First-principles data

Task: estimate the a mean-field microkinetic model on optB88-vdW//rev-vdW-DF2 (worse than guessing on published processes) result for the IrCl(CO)3/H2O2 thermal ALD process for Ir on Ir(111) (doses: 10 Pa for 2 s then 100 Pa for 10 s, with 5 s purges) (remark: this model missed its lab check; the model has no sink for the precursor's carbon, so any that stays limits growth; unlimited, CVD-like growth from an endless supply of gas; the outcome rests on a by-product's vapour pressure, which is very unsure).
Answer: net Ir GPC at 400 °C 2000 atoms/nm²